Formula, System, Functional, Remark, C_Q(¹¹⁵In) [MHz], EFG asymmetry parameter η
amorphous In-Ga oxide (In:Ga = 2:1), "In atom (bonded to 6 O; 2.38 Å from the defect) at interstitial H (charge +1; as a hydroxyl; nearest metals In at 2.4 Å, In at 2.6 Å, In at 2.7 Å, In at 2.7 Å and Ga at 2.9 Å)", r2SCAN meta-GGA, "such values missed their lab check, which had only other elements; a learned potential made the glass; the sign means little, as η is near 1", -89, 0.94